First-principles data

PtSn2HfS8 (P3m1), +3.6% biaxial strain in the (0001) plane, other dimensions held; rev-vdW-DF2; calculated band gap 0.54 eV